{"formula": "rhombohedral Sc2SbSe", "sg": "R-3m", "xc": "DFT-PBEsol", "softest optical mode frequency at q = 0 (negative if unstable) [cm-1]": 143.6}
{"formula": "tetragonal ZnNi3Ca2Si4", "sg": "P-4m2", "case": "neutral point defect V_Si (site 1 of 3), 30 atoms per supercell", "xc": "DFT-HSE06", "electronic DOS in a window of about ±0.4 eV centered on the Fermi energy [states/eV per atom]": 0.364}
{"formula": "orthorhombic CuZrGe", "sg": "Pnma", "case": "(001) facet, 14.6 Å thick layer", "xc": "DFT-r2SCAN", "surface energy per unit area [J/m^2]": 2.15}
{"formula": "monoclinic AgYCa2Se4", "sg": "P2/m", "xc": "MS-PBEl", "average volume per atom [Å3/atom]": 25.8}
{"formula": "tetragonal CuRh3Sc4", "sg": "P4/mmm", "case": "(110) facet, 11.2 Å thick layer", "xc": "DFT-HSE06", "remark": "doubtful: it includes the strain energy of another functional's geometry", "surface energy per unit area [J/m^2]": 1.67}
{"formula": "CoLaGe2", "case": "slab cut parallel to the (001) plane, t ≈ 8 Å, outermost Co atoms replaced with Cu", "xc": "DFT-r2SCAN", "WF [eV]": 3.77}
{"formula": "tetragonal AlZr2Sc", "sg": "P4/mmm", "case": "neutral point defect V_Zr, 32 atoms per supercell", "xc": "DFT-r2SCAN", "average nearest-neighbor outward relaxation at the defect site [Å]": -0.025, "maximum host-atom displacement [Å]": 0.135}
{"formula": "rhombohedral Sn6SiGe7", "sg": "R3m", "case": "point defect Pb_Sn (site 3 of 6), Pb doping level: 5.56%", "xc": "DFT (LDA)", "theoretical ε(lowest unoccupied) − ε(highest occupied) [eV]": 0.000}